Calculated properties

compound, symmetry, system, functional, result
hexagonal PtIrLa, #187, keeping the LaIrNi lattice, hybrid DFT (HSE06), density of states within about 0.2 eV of the Fermi energy 0.354 states/eV per atom; average Fermi velocity 3.218 10⁵ m/s
La2CoGe, R3m, -, BEEF-vdW, density of states within about 0.2 eV of the Fermi energy 1.150 states/eV per atom; average Fermi velocity 1.872 10⁵ m/s
ZrPt2Cu, I4/mmm, -, TM, density of states within about 0.2 eV of the Fermi energy 0.396 states/eV per atom; average Fermi velocity 5.499 10⁵ m/s
Ga3AsBi2, I-4m2, on the lattice of Ga3AsSb2, LAK, density of states within about 0.2 eV of the Fermi energy 0.013 states/eV per atom
cubic Cr2Ti, #227, uniaxially strained by -0.5% along [111], AM05, density of states within about 0.2 eV of the Fermi energy 0.543 states/eV per atom
tetragonal MgSrSi3, #119, keeping the SrMgAl3 lattice, DFT (PBEsol), density of states within about 0.2 eV of the Fermi energy 0.319 states/eV per atom; direction-averaged Drude plasma frequency 3.901 eV; in-plane Drude plasma frequency 3.942 eV; c-axis unscreened plasma energy 3.819 eV; direction-averaged resistivity scaling figure of merit (ρ_0λ) 23.26 10⁻¹⁶ Ω m²; basal-plane resistivity scaling figure of merit (ρ_0λ) 22.73 10⁻¹⁶ Ω m²
cubic Mo2NbTi, #225, -, optB88-vdW, density of states within about 0.2 eV of the Fermi energy 1.038 states/eV per atom; average Fermi velocity 5.236 10⁵ m/s
orthorhombic Nb2Hf2CN3, #25, -, LAK, density of states within about 0.2 eV of the Fermi energy 0.312 states/eV per atom
MgLaCu2, R-3m, -, r²SCAN+SOC, density of states within about 0.2 eV of the Fermi energy 0.696 states/eV per atom; average Fermi velocity 4.718 10⁵ m/s
SrCuAsF, P4/nmm, -, WC, density of states within about 0.2 eV of the Fermi energy 0.382 states/eV per atom
tetragonal VGeSb, #107, -, GW (G0W0@PBEsol), density of states within about 0.2 eV of the Fermi energy 0.601 states/eV per atom; average Fermi velocity 4.257 10⁵ m/s
orthorhombic YCaC4, #65, -, DFT (PBEsol), density of states within about 0.2 eV of the Fermi energy 0.151 states/eV per atom
monoclinic Ge2S3Te, #6, -, rVV10, density of states within about 0.2 eV of the Fermi energy 0.306 states/eV per atom
NiAs-type AlAs, -, -, AM05, density of states within about 0.2 eV of the Fermi energy 0.212 states/eV per atom; average Fermi velocity 6.397 10⁵ m/s
hexagonal YCuGe, #186, keeping the CuYSn lattice, hybrid DFT (HSE06), density of states within about 0.2 eV of the Fermi energy 0.095 states/eV per atom
cubic Pt3Zr, -, (001) in-plane biaxial strain of +0.75%, DFT (PBEsol), density of states within about 0.2 eV of the Fermi energy 0.151 states/eV per atom; average Fermi velocity 3.924 10⁵ m/s; E_strain 2.012 meV/atom; mean in-plane normal stress in the tension-positive convention 2.668 GPa